DFT results

rev-vdW-DF2//r²SCAN+rVV10 gives NH2 adsorbed on Ge(100)-(2×1) with one SH and one H per dimer, all SH on the same side of the row (coverage 0.78 per nm², reacted: NH3 (with H from the surface, on Ge)) (remark: not checked against measurements; electrons probably enter the slab's conduction band, so it's sensitive to the cell and method; other products may be lower) a reaction energy for chemisorption from the gas, with reaction at the surface (negative = exothermic) of -2.51 eV. rev-vdW-DF2//r²SCAN+rVV10 gives HBr on wurtzite ZnO(0001) fluorinated with 5.6 nm⁻² bridging F (coverage 0.92 per nm², reacted: split into Br (on Zn) and H (on O), 1 Br-H bond opened) (remark: not checked against measurements; the slab has an unscreened polarization field) a reaction energy for chemisorption from the gas, with reaction at the surface (negative = exothermic) of -1.36 eV. ωB97M-V//r²SCAN+rVV10 predicts that ClF3 adsorbed on Cl-terminated Si(111), with one Cl on each top Si atom (coverage 0.87 per nm², reacted: split into Cl (on Si), 2 × F (on Si) and SiFCl2 (with Cl2Si from the surface, unbound), 3 Cl-F bonds opened) (remark: not checked against measurements; other products may be lower) has a reaction energy for chemisorption from the gas, with reaction at the surface (negative = exothermic) of -9.33 eV. HSE06-D3//r²SCAN+rVV10 gives adsorbed SiH3Cl on a bare monoclinic ZrO2 (-111) surface (coverage 0.75 per nm², reacted: split into SiH3 (on O) and Cl (on Zr), 1 Si-Cl bond opened) (remark: not checked against measurements; other products may be lower) a reaction energy for chemisorption from the gas, with reaction at the surface (negative = exothermic) of -2.43 eV. r²SCAN+rVV10 gives H2O2 adsorption on clean Ia-3 In2O3(111) (coverage 0.56 per nm², reacted: split into O2H (on In) and H (on O), 1 O-H bond opened) (remark: other products may be lower) a reaction energy for chemisorption from the gas, with reaction at the surface (negative = exothermic) of -2.24 eV. ωB97M-V//r²SCAN+rVV10 gives Ti(NMe2)4 adsorbed on bare β-Si3N4(0001) (coverage 0.67 per nm², reacted: split into TiC6H18N3 (on N and Si) and C2H6N (on Si), 1 Ti-N bond opened) (remark: not checked against measurements; the surface is metastable, as it has a lower form; other products may be lower) a reaction energy for chemisorption from the gas, with reaction at the surface (negative = exothermic) of -7.36 eV. RPBE gives HBr/(2×2)-O/Pt(111) with a quarter monolayer of fcc-site O (coverage 0.94 per nm², reacted: split into Br (on Pt) and H (on O), 1 Br-H bond opened) (remark: not checked against measurements; other products may be lower) a reaction energy for chemisorption from the gas, with reaction at the surface (negative = exothermic) of -0.59 eV. rev-vdW-DF2//r²SCAN+rVV10 predicts that adsorbed SiHCl3 on clean AlN(10-10) (coverage 1.08 per nm², reacted: split into SiHCl2 (on Al and N) and Cl (on Al), 1 Si-Cl bond opened) (remark: not checked against measurements; other products may be lower) has a reaction energy for chemisorption from the gas, with reaction at the surface (negative = exothermic) of -3.49 eV. ωB97M-V//r²SCAN+rVV10 predicts that SiH2I2 adsorption on GaN(0001) covered by OH on 0.75 and H2O on 0.25 of the top Ga atoms (coverage 0.95 per nm², reacted: split into SiOH3I (with OH from the surface, unbound) and I (on Ga), 1 I-Si bond opened) (remark: not checked against measurements; the slab has an unscreened polarization field; the surface is metastable, as it has a lower form; other products may be lower) has a reaction energy for chemisorption from the gas, with reaction at the surface (negative = exothermic) of -1.71 eV. ωB97M-V//r²SCAN+rVV10 gives Zr(NEtMe)4 adsorbed on hydroxylated β-Ga2O3(010), with 5.8 terminal OH and 5.8 bridging OH per nm² (coverage 0.49 per nm², reacted: ZrC12H34N4 (with H2 from the surface, on O)) (remark: not checked against measurements; other products may be lower) a reaction energy for chemisorption from the gas, with reaction at the surface (negative = exothermic) of -3.03 eV. RPBE-D3//r²SCAN+rVV10 predicts that SiMe3Cl adsorbed on bare amorphous Al2O3 (coverage 0.90 per nm², reacted: split into SiC3H9 (on O) and Cl (on Al), 1 Si-Cl bond opened) (remark: not checked against measurements; one small patch, and a learned potential made the glass; other products may be lower) has a reaction energy for chemisorption from the gas, with reaction at the surface (negative = exothermic) of -2.16 eV. rev-vdW-DF2//r²SCAN+rVV10 gives Si2H6 adsorbed on bare rutile TiO2(110) (coverage 0.87 per nm², reacted: split into 2 × SiH3 (on O), 1 Si-Si bond opened) (remark: not checked against measurements; electrons probably enter the slab's conduction band, so it's sensitive to the cell and method; depends on the slab's thickness; other products may be lower) a reaction energy for chemisorption from the gas, with reaction at the surface (negative = exothermic) of -2.39 eV. HSE06-D3//r²SCAN+rVV10 predicts that WF6 adsorbed on bare tetragonal SrTiO3(001), TiO2-ended (coverage 0.83 per nm², reacted: split into WOF5 (with O from the surface, on Ti) and F (on Sr and Ti), 1 W-F bond opened) (remark: not checked against measurements; the real surface's reconstruction is left out; other products may be lower) has a reaction energy for chemisorption from the gas, with reaction at the surface (negative = exothermic) of -3.25 eV. HSE06-D3//r²SCAN+rVV10 predicts that SiHMe3 adsorbed on bare monoclinic HfO2(001) (coverage 0.95 per nm², reacted: split into SiC3H9 (on Hf and O) and H (on Hf), 1 Si-H bond opened) (remark: not checked against measurements; the surface is metastable, as it has a lower form; other products may be lower) has a reaction energy for chemisorption from the gas, with reaction at the surface (negative = exothermic) of -2.55 eV. RPBE-D3//r²SCAN+rVV10 predicts that WCl5 adsorbed on α-cristobalite SiO2(101) with 4.9 Si-CH3 per nm² (coverage 0.61 per nm², reacted: split into WCH3Cl4 (with CH3 from the surface, unbound) and Cl (on Si), 1 W-Cl bond opened) (remark: not checked against measurements; other products may be lower) has a reaction energy for chemisorption from the gas, with reaction at the surface (negative = exothermic) of -0.39 eV. rev-vdW-DF2//r²SCAN+rVV10 predicts that adsorbed HBr on amorphous Ta2O5 at an OH coverage of 4.7 groups per nm² (coverage 0.79 per nm², reacted: split into Br (on Ta) and H (on O), 1 Br-H bond opened) (remark: not checked against measurements; one small patch, and a learned potential made the glass; the surface is metastable, as it has a lower form; other products may be lower) has a reaction energy for chemisorption from the gas, with reaction at the surface (negative = exothermic) of -1.31 eV. vdW-DF2 gives Cp2Mg on the bare (100) face of Cu (coverage 0.99 per nm², reacted: split into MgC5H5 (on Cu) and C5H5 (on Cu), 5 Mg-C bonds opened) (remark: the same calculation in r2SCAN+rVV10 missed its lab check; other products may be lower) a reaction energy for chemisorption from the gas, with reaction at the surface (negative = exothermic) of -0.91 eV.